First-principles data

We ran r2SCAN+U shifted to the HSE06 gap on Na5Fe2(CO3)2(PO4)2 [Pm] and found that its theoretical onset above band gap is 1.17 eV, its onset of direct absorption at 10 per μm is 4.11 eV, its direct absorption at 589 nm is 0.014 per μm and its efficiency of an ideal solar cell 0.5 μm thick by direct absorption is 2.7 %.